{"formula": "bare TiN(100)", "case": "reaction Ru(tmm)(CO)3 → Ru(tmm)(CO)2* + CO* (Ru(tmm)(CO)3 = tricarbonyl(trimethylenemethane)ruthenium) at a full inhibitor layer of butanethiol (bound by BuSH → C4H9S* + ½ H2; 5.6 per nm²), less one molecule per cell,, 1.78 nm² cell, gas at 10 Pa", "xc": "transition-state theory on optB88-vdW//r2SCAN+rVV10", "remark": "not checked against measurements; a structure isn't fully relaxed; an upper limit; from a constrained structure, not a true saddle; the final products' energy is unknown; the inhibitors move aside, over an unknown barrier; the reference layer relaxed to a lower form; the true top may be higher; with estimated vibrations", "base-10 logarithm of the per-site net rate in s⁻¹ at 150 °C, assuming no competing reactions": -28.0, "base-10 logarithm of the per-site net rate in s⁻¹ at 250 °C, assuming no competing reactions": -23.1, "base-10 logarithm of the per-site net rate in s⁻¹ at 350 °C, assuming no competing reactions": -19.7}
{"formula": "InGaZnO4", "sg": "P2/m", "case": "Si on Ga's site next to interstitial F, Ga and Zn ordered in rows, charge +1, spin 1/2, about C1 symmetry, nucleus: Ga with 4 O at 1.82 to 1.86 Å, 1.82 Å from the atom with the most spin", "xc": "HSE", "remark": "a lower, rearranged state exists", "CQ(⁶⁹Ga) [MHz]": -16.7, "η_EFG": 0.78, "Voronoi spin population of the atom [electrons]": -0.009, "s contribution to the site's PAW-sphere spin magnetisation [electrons]": -0.005, "integrated p spin density inside the atomic PAW sphere [electrons]": -0.008, "d-orbital spin population in the atom's PAW sphere [electrons]": 0.003}
{"formula": "the reaction Ir(acac)(CO)2(g) + 1/2 chd(g) → Ir(s) + Hacac(g) + 1/2 C6H6(g) + 2 CO(g)", "case": "Hacac: acetylacetone (enol), acac: acetylacetonate, chd: 1,3-cyclohexadiene", "xc": "rev-vdW-DF2", "remark": "this method missed its lab check, putting depositions too far uphill", "E_elec(products) − E_elec(reactants) [eV]": 0.97, "thermodynamic driving force as ΔG of reaction at 200 °C, each gas at 1 bar [eV]": -0.58, "thermodynamic driving force as ΔG of reaction at 300 °C, each gas at 1 bar [eV]": -0.87, "thermodynamic driving force as ΔG of reaction at 400 °C, each gas at 1 bar [eV]": -1.16}
{"formula": "amorphous In-Ga-Zn oxide (In:Ga:Zn = 2:1:2)", "case": "In atom (bonded to 5 O; to 6 O without the defect; 1.98 Å from the defect) at an O vacancy (charge 0; the missing O was bonded to 1 In, 1 Ga and 1 Zn; nearest metals Ga at 1.6 Å, Zn at 1.6 Å, In at 2.0 Å, In at 3.5 Å and Ga at 3.6 Å)", "xc": "LAK on r2SCAN geometries", "remark": "such values missed their lab check, which had only other elements; a learned potential made the glass; the sign means little, as η is near 1", "nuclear quadrupole interaction constant C_Q(¹¹⁵In) [MHz]": 172}
{"formula": "AlPd2Sr2", "sg": "#43", "case": "DFT-r2SCAN optimised structure, c0 < a0 < b0", "xc": "HSE", "Fermi velocity averaged over the Fermi surface [×10⁵ m/s]": 4.16}
{"formula": "amorphous phase of In-Ga-Zn-O with 10:1:1 cation stoichiometry", "case": "In atom (bonded to 5 O; 3.08 Å from the defect) at an O vacancy (charge 0; the missing O was bonded to 3 In; nearest metals In at 1.7 Å, In at 2.1 Å, In at 2.1 Å, In at 3.1 Å and In at 3.6 Å)", "xc": "HSE06 on r2SCAN geometries", "remark": "such values missed their lab check, which had only other elements; a learned potential made the glass; the sign means little, as η is near 1", "nuclear quadrupole interaction constant C_Q(¹¹⁵In) [MHz]": -203}
{"formula": "the reaction Ru(EtCp)2(g) + 37 O3(g) → Ru(s) + 14 CO2(g) + 37 O2(g) + 9 H2O(g)", "xc": "r2SCAN+rVV10//rev-vdW-DF2", "remark": "this method missed its lab check, putting depositions too far uphill", "E_elec(products) − E_elec(reactants) [eV]": -141.99, "thermodynamic driving force as ΔG of reaction at 200 °C, each gas at 1 bar [eV]": -156.67, "thermodynamic driving force as ΔG of reaction at 300 °C, each gas at 1 bar [eV]": -159.86, "thermodynamic driving force as ΔG of reaction at 400 °C, each gas at 1 bar [eV]": -162.97}
{"formula": "amorphous In-Ga-O with In:Ga = 3:1", "case": "O atom (bonded to 3 In and 1 Ga at 1.98 to 2.26 Å), pristine, quenched model 4", "xc": "r²SCAN", "remark": "such values missed their lab check; a learned potential made the glass", "¹⁷O QCC (C_Q) [MHz]": 2.14, "quadrupolar asymmetry": 0.59}